[r2SCAN] AlCr4Nb (F-43m, No. 216): absorptive part of the interband relative permittivity at 3 eV = 20, absorptive part of the interband relative permittivity at 5 eV = 12
[r2SCAN] Mg3Rh2Ga9 (Immm): absorptive part of the interband relative permittivity at 0.5 eV = 64, absorptive part of the interband relative permittivity at 0.75 eV = 45, absorptive part of the interband relative permittivity at 1 eV = 37, absorptive part of the interband relative permittivity at 1.25 eV = 30, absorptive part of the interband relative permittivity at 1.5 eV = 30, absorptive part of the interband relative permittivity at 2 eV = 30
[r2SCAN] V4Ni5 (I4/mmm): absorptive part of the interband relative permittivity at 0.5 eV = 95, absorptive part of the interband relative permittivity at 0.75 eV = 57, absorptive part of the interband relative permittivity at 1 eV = 47, absorptive part of the interband relative permittivity at 1.25 eV = 47, absorptive part of the interband relative permittivity at 1.5 eV = 41, absorptive part of the interband relative permittivity at 2 eV = 40
[r2SCAN] LaOsSi (P4/nmm): absorptive part of the interband relative permittivity at 3 eV = 12, absorptive part of the interband relative permittivity at 5 eV = 11